First-principles data

Formula  Symmetry  Case  Theory  Result
La2FeSb4  P-4m2, No. 115  -  r2SCAN meta-GGA  ΔHf -0.8 eV/atom
Li2Mn2O3  I-4m2  start: HSE06  DFT (HSE06)  HSE06 generalized Kohn–Sham gap underlying the G₀W₀ calculation 3.03 eV